At the r2SCAN+rVV10 level, the reaction O-H* + Al(OMe)3 → O-Al(OMe)2* + MeOH (first ligand exchange) on hydroxylated α-cristobalite SiO2(101) (single silanols, 4.9 OH/nm²) (1.63 nm² supercell) (remark: this method missed its lab check on barriers) shows an activation barrier (from the adsorbed state) of 0.25 eV, a transition-state energy (relative to the separated reactants) of -1.72 eV, a reverse barrier (from the adsorbed products) of 1.03 eV and an overall barrier (largest rise from any state to a later one, desorption included) of 1.17 eV.